DFT results

compound, space group, theory, result
Ba3Ga4Al2, C2/m, r2SCAN, mean Bader charge (Ba) 1.16 e; mean Bader charge (Ga) -1.11 e; mean Bader charge (Al) 0.49 e
tetragonal Rb₅LiO₂Te, #123, r2SCAN+rVV10, energy of formation -1.28 eV per atom
monoclinic Ti₄Nb₂In₃ intermetallic, #12, r2SCAN, "electrons per atom (filled shells, Ti 3d) 2.9; band centre from the Fermi level (filled shells, Ti 3d) -1.14 eV; electrons per atom (filled shells, Nb 4d) 4.3; band centre from the Fermi level (filled shells, Nb 4d) -1.65 eV; electrons per atom (filled shells, In 5s) 1.1; band centre from the Fermi level (filled shells, In 5s) -6.12 eV"
orthorhombic Nb₂W intermetallic, #69, r2SCAN, plasma frequency 7.71 eV; rms Fermi velocity 6.35 ×10⁵ m/s; resistivity times mean free path 5.88 ×10⁻¹⁶ Ω m²; lowest plasma frequency 7.30 eV; highest plasma frequency 8.34 eV; resistivity times mean free path along best axis 5.26 ×10⁻¹⁶ Ω m²
Ni4Cu3Ge, Pmma, r2SCAN, resistivity times mean free path along worst axis 13.9 ×10⁻¹⁶ Ω m²
trigonal SrAlIO₆, #163, r2SCAN, energy above hull 0.0 meV/atom; cohesive energy 4.59 eV/atom; density 4.71 g/cm³; formation energy with spin-orbit coupling -1.950 eV/atom
tetragonal copper tungsten telluride (Cu₂WTe₄), #121, r2SCAN+rVV10, electron density of states mass 1.5 m_e; effective density of conduction states at 300 K 4.5e+19 per cm³; distance to the next conduction band 0.03 eV; hole mass 0.66 m_e; hole density of states mass 2.3 m_e; effective density of valence states at 300 K 9e+19 per cm³
monoclinic TaNb₆Rh₂ intermetallic, #12, r2SCAN, interband ε2 (0.5 eV) 156; interband ε2 (0.75 eV) 98; interband ε2 (1 eV) 67; interband ε2 (1.25 eV) 55; interband ε2 (1.5 eV) 48; interband ε2 (2 eV) 30
trigonal LaNpO₂S, #156, r2SCAN, energy of formation -3.30 eV per atom
trigonal calcium tin oxide (Ca₆Sn₂O), #164, r2SCAN, "electrons per atom (filled shells, Sn 5s) 1.7; band centre from the valence band top (filled shells, Sn 5s) -7.12 eV; electrons per atom (filled shells, Sn 5p) 4.5; band centre from the valence band top (filled shells, Sn 5p) -1.70 eV; electrons per atom (filled shells, O 2p) 5.4; band centre from the valence band top (filled shells, O 2p) -5.07 eV"
monoclinic ScZr₆Rh₂ intermetallic, #12, r2SCAN, plasma frequency 3.19 eV; rms Fermi velocity 2.96 ×10⁵ m/s; resistivity times mean free path 15.6 ×10⁻¹⁶ Ω m²; lowest plasma frequency 2.45 eV; highest plasma frequency 4.15 eV; resistivity times mean free path along best axis 9.57 ×10⁻¹⁶ Ω m²
Eu3SnI8, R-3m, r2SCAN+rVV10, effective density of valence states at 300 K 6.9e+20 per cm³; distance to the next valence band of its spin 0.00 eV; distance to the valence top of the other spin 1.97 eV
triclinic gadolinium zirconium oxide (Gd₄Zr₃O₁₂), #2, r2SCAN, mean electron mass 2.30 electron masses
Na4YPu3S8, R-3m, r2SCAN, energy above hull 0.0 meV/atom; cohesive energy 4.61 eV/atom; density 5.16 g/cm³; formation energy with spin-orbit coupling -1.981 eV/atom
orthorhombic PdPt₃Ga intermetallic, #63, r2SCAN, volume 14.9 Å³ per atom
Sc5Pt4Au, P4/mmm, r2SCAN, unscreened plasma energy of free electrons 6.26 eV; least unscreened plasma energy over polarisations 4.82 eV; lowest plasmon 12.00 eV; plasmonic quality −ε1/ε2 at 633 nm 1.1; sunlight absorbed by an opaque piece 35 %; daylight through a 10 nm film 59 %